transition-state theory on rev-vdW-DF2//r2SCAN+rVV10 gives TiCl4 adsorbed on a full inhibitor layer of butanethiol (bound by BuSH → C4H9S* + ½ H2; 5.7 per nm²), less one molecule per cell, on clean (0001) facet of Ru (1.57 nm² cell, gas at 10 Pa) (remark: not checked against measurements; each molecule is taken to wait as the bound ion; it binds more strongly between the inhibitors; the adsorbed precursor is ionized, so this holds only at about one per cell; with estimated vibrations) a log10(equilibrium coverage) of the molecularly adsorbed species at 250 °C, as a fraction of sites and with reactions neglected of -5.0.
ωB97X-D3(BJ) (ωB97X-V for some structures) gives the reactant complex of the gas-phase ligand exchange MoF5 + Al(CH3)2Cl → MoClF4 + Al(CH3)2F (doublet) an entropy relative to the separated reactants at 298 K and 1 bar of -185.4 J/(mol K).
r2SCAN on HSE06 geometries gives the Al(Si)–Pt(Si) center in diamond cubic Si (charge 0, spin 1/2, about C1 symmetry, nucleus: Al with 3 Si at 2.43 to 2.45 Å and 1 Pt at 2.44 Å, part of the defect, 3.86 Å from the atom with the most spin) an e²qQ/h of ²⁷Al of 8.65 MHz and a site spin magnetisation (Voronoi-cell integration) of 0.019 electrons.
HSE06-D3//r2SCAN+rVV10 gives tBuOH adsorbed on hydroxylated α-Al2O3(0001), with 15.3 bridging OH per nm² (coverage 0.73 per nm², intact) (remark: not checked against measurements) an E_ad (negative values indicate attraction to the surface) of -0.87 eV.
r2SCAN gives Ir on W's site in amorphous WN (mean over sites) (remark: a learned potential made the glass) a net atomic charge of Ir from Bader analysis of 0.28 e, a Bader atomic volume of Ir of 16.1 Å³, an on-site magnetic moment of Ir of 0.0 Bohr magnetons and a shortest interatomic distance from Ir of 2.01 Å.
DD-PBE0 predicts that O_i defect in amorphous In-Ga-Zn oxide, cation ratio In:Ga:Zn = 1:2:1 (at a site where it rests at charge 0 as a peroxide ion, with O bonded to Ga at 1.97 Å, Zn at 2.06 Å, and O bonded to In at 2.15 Å, In at 2.16 Å, Fermi level at the conduction band minimum, against ½O2) (remark: a learned potential made the glass; not checked against measurements, and a related check on crystals missed; a single hole may be bound too weakly; one site in one model) has a formation energy of the defect in the -1 charge state of 0.15 eV.
rev-vdW-DF2 predicts that Cl_P substitutional impurity in free-standing 2D black phosphorus (phosphorene) (remark: such values missed their lab check) has a charge-state transition level (0/-1) referenced to the VBM of 1.22 eV, a charge-state transition level (0/-1) under the CBM of -0.44 eV and a (0/-1) transition level referenced to vacuum of -3.94 eV.
ωB97X-D3(BJ) predicts that the homogeneous gas-phase protolytic reaction between NbBr5 and N2H4 producing Nb(NH2NH)Br4 and HBr has a molar reaction entropy Δ_rS at T = 298 K and p = 1 bar of -22.2 J/(mol K) and a zero-point vibrational energy contribution to the heat of reaction of -9.5 kJ/mol.
B2GP-PLYP-D3(BJ)//ωB97X-D3(BJ) predicts that the gas-phase dissociation Mo(NtBu)2 → Mo(NtBu) + NtBu (remark: not checked against measurements; a ground state's spin is unsure; spin-contaminated) has a BDE(0 K) of 5.12 eV.
r2SCAN + SOC gives RhSn4 (I41/acd) (r2SCAN structure) an average Fermi velocity of 6.46 ×10⁵ m/s.
B2GP-PLYP-D3(BJ)//ωB97X-D3(BJ) gives gaseous GeMe2(SiH3) (name: dimethyl(silyl)germanium) (remark: not checked against measurements) a vertical IE of 7.29 eV, an IP_ad of 6.46 eV, an EA_vert of 0.80 eV, an adiabatic electron affinity EA_ad of 1.55 eV and a vertical electron detachment energy of the anion of 2.17 eV.
PBE0-D3(BJ)//ωB97X-D3(BJ) gives the gas-phase electron-impact dissociative ionization C2H3Cl + e⁻ → H⁺ + CHClCH + 2e⁻ (parent molecule: chloroethylene) a thermodynamic threshold energy at 0 K of 18.27 eV.